Calculated properties

Compound; Symmetry; Method; Result
Pt2Au3Al10; Immm; r2SCAN; "mass per unit volume 7.80 g/cm^3; formation energy with respect to competing phases 2 meV atom⁻¹; E_coh 4.52 eV/atom; total density of states (TDOS) at E_F 0.34 per eV per atom"
Sr2SiP4; I-42d; r²SCAN+rVV10; "mass per unit volume 3.28 g/cm^3; formation energy with respect to competing phases 4 meV atom⁻¹; E_coh 4.18 eV/atom"
LiPtO2; C2/m; r2SCAN; "mass per unit volume 9.14 g/cm^3; E_coh 4.23 eV/atom"
LiMg2In3; Pmma; r2SCAN; "mass per unit volume 5.08 g/cm^3; formation energy with respect to competing phases 13 meV atom⁻¹; E_coh 2.24 eV/atom; total density of states (TDOS) at E_F 0.30 per eV per atom"
Na2ThSb2; P-3m1; r2SCAN; "mass per unit volume 5.45 g/cm^3; formation energy with respect to competing phases 6 meV atom⁻¹; E_coh 3.46 eV/atom"
Rb4K6Tl5Cl15; C2/m; r2SCAN; "mass per unit volume 4.16 g/cm^3; formation energy with respect to competing phases 29 meV atom⁻¹; E_coh 3.12 eV/atom"
HfZrN; P3m1; PBEsol; "mass per unit volume 10.07 g/cm^3; total density of states (TDOS) at E_F 1.05 per eV per atom"
CdI3; Pmmn; r²SCAN+rVV10; "mass per unit volume 4.84 g/cm^3; formation energy with respect to competing phases 74 meV atom⁻¹; E_coh 1.88 eV/atom; total density of states (TDOS) at E_F 0.11 per eV per atom"
MgCuSb; F-43m; r²SCAN+rVV10; "mass per unit volume 5.39 g/cm^3; formation energy with respect to competing phases 196 meV atom⁻¹; E_coh 3.05 eV/atom"
Mg2HgTe3; Imm2; r²SCAN+rVV10; "mass per unit volume 5.17 g/cm^3; formation energy with respect to competing phases 12 meV atom⁻¹; E_coh 2.71 eV/atom"
TaReO6; R3; PBEsol; mass per unit volume 6.88 g/cm^3
Cd2P3I; C2/c; r²SCAN+rVV10; "mass per unit volume 5.17 g/cm^3; formation energy with respect to competing phases -15 meV atom⁻¹; E_coh 2.78 eV/atom"